When t-HfO2 (P42/nmc) with 3.12% N on the anion sites and 1.56% compensating O vacancies (per O site) (epitaxially constrained to the polar phase's +2% biaxially strained (111) plane, in its own most stable orientation, Hf32O61N2 cell) is calculated with r2SCAN (remark: not checked against measurements; the tetragonal cell is distorted, and is tetragonal only on average), the shortest edge of the pseudocubic cell is 5.080 Å, the middle edge of the pseudocubic cell is 5.115 Å and the longest edge of the pseudocubic cell is 5.199 Å.
We ran r2SCAN+rVV10 on a W adatom on a pseudomorphic monolayer of Pt on W(110) (remark: not checked against measurements; the added element's arrangement is assumed) and found that its hopping diffusion barrier in the easiest direction is 1.409 eV and its barrier for exchange with a surface atom is 0.595 eV.
We ran PBE0-D3(BJ) on r2SCAN+rVV10 geometries on the reaction La-O + HF → La-F + H-O of one molecule with one La-O bond in a-La2Si2O7 (a single bond of length 2.38 Å selected for low TS energy, target La bound to 6 O, departing O bound to 1 Si plus 2 La at 105° and 138° from the bond) (remark: the same calculation in r2SCAN+rVV10 missed its lab check on reaction energies; a learned potential made the glass; other bonds change too; the search is unsure in glasses with a metal; the molecule falls apart with no barrier; the attacked bond doesn't fully break) and found that its reaction energy (from the free gas and the empty glass, negative if favourable) is -1.64 eV.
When CH3CH2CHCH2 adsorbed on Rh(111) is calculated with optB88-vdW//rev-vdW-DF2 (remark: the same calculation in rev-vdW-DF2 missed its lab check on binding energies), the harmonic free energy of adsorption at 10 Pa (200 °C) is -0.03 eV, the harmonic free energy of adsorption at 10 Pa (300 °C) is 0.24 eV and the harmonic free energy of adsorption at 10 Pa (400 °C) is 0.50 eV.
We ran r2SCAN-D4//ωB97X-D3(BJ) on the gas-phase ion-pair dissociation e⁻ + CH2FCH2 → C2H3F⁺ + H⁻ + e⁻ (parent molecule: 2-fluoroethyl radical) (remark: not checked against measurements) and found that its thermochemical threshold energy at 0 K is 10.86 eV.
When CrB4 [Pnnm] (r2SCAN structure, axes c < a < b) is calculated with r2SCAN, the ballistic conductance per area (across the (111) plane) is 0.140 ×10¹⁵ S/m².
When oxygen vacancy near the a-SiO2/a-InGaZnO4 interface (model 2) (3.0 Å from interface 2 in a-SiO2, coordinated by 2 Si) is calculated with HSE06 (remark: one site in one model; one charge is only metastable; this method missed its lab check), the transition level above valence band of amorphous InGaZnO4 (+2/+1) is 3.66 eV, the transition level below conduction band of amorphous InGaZnO4 (+2/+1) is -1.04 eV, the transition level above valence band of amorphous SiO2 (+2/+1) is 4.55 eV and the transition level below conduction band of amorphous SiO2 (+2/+1) is 2.92 eV.
When a Ga atom (bonded to 4 O; to 5 O without the defect; 3.95 Å from the defect) at an O vacancy holding one H (charge -1; as H on metal; the missing O was bonded to 2 In and 2 Ga; nearest metals Ga at 2.1 Å, In at 2.4 Å, Ga at 2.4 Å, In at 2.8 Å and In at 3.2 Å) in a-InGaZnO4 (cooling rate 270 K/ps) is calculated with LAK on r2SCAN geometries (remark: such values missed their lab check; a learned potential made the glass; it may ionize in a larger cell; metals trap two of the electrons, and in HSE06 such forms are almost never as stable as charge +1; includes a lasting rearrangement of the glass; the sign means little, as η is near 1), the quadrupole coupling C_Q of ⁷¹Ga is 19.4 MHz.